Calculated properties

Sr3Sc2O5I2 (Cmcm) by r²SCAN, without spin-orbit coupling -> m$_{e}$* 0.89 m₀
AlSbO4 (I41md) by r2SCAN -> m$_{e}$* 0.33 m₀
TlOBr (#12) by r²SCAN+rVV10 -> m$_{e}$* 0.19 m₀
BaAgCuGeSe4 (I-4) by r2SCAN -> m$_{e}$* 0.18 m₀
Hg$_{4}$As$_{2}$BrCl (#51) by r²SCAN+D4 -> m$_{e}$* 0.11 m₀
LiSb$_{3}$O$_{8}$ (#14) by r2SCAN -> m$_{e}$* 0.35 m₀
NaAg3O2 (Ibam) by r2SCAN -> m$_{e}$* 1.03 m₀
enargite-type copper thiophosphate by r2SCAN -> m$_{e}$* 0.78 m₀
Ga$_{2}$SnO$_{4}$ (#40) by PBEsol -> m$_{e}$* 0.98 m₀
YCuTe$_{2}$ (#10) by r2SCAN -> m$_{e}$* 0.27 m₀
Zr$_{2}$Pt$_{3}$AgSb$_{3}$ (#44) by r²SCAN+rVV10 -> m$_{e}$* 0.74 m₀
Tl2GeF6 (P-3m1) by r2SCAN -> m$_{e}$* 0.59 m₀
BaFeO2F (P4/mmm) by r2SCAN -> m$_{e}$* 11.95 m₀
CaLa$_{2}$Te$_{4}$ (#122) by r²SCAN+rVV10 -> m$_{e}$* 0.60 m₀
zirconium diiodide (#160) by r2SCAN -> m$_{e}$* 0.57 m₀
Tl3AsO4 (Imm2) by r2SCAN -> m$_{e}$* 0.42 m₀